HSE06+D3(BJ) gives rutile SnO<sub>2</sub> [No. 136] (-3% biaxial strain in the (001) plane, other dimensions held) a calculated E<sub>g</sub> of 3.4 eV. Experiment gives unstrained SnO2 (P42/mnm) a band gap of 3.6 eV (bulk). GW (G0W0@PBE) gives rock-salt KH a calculated E<sub>g</sub> of 6.1 eV.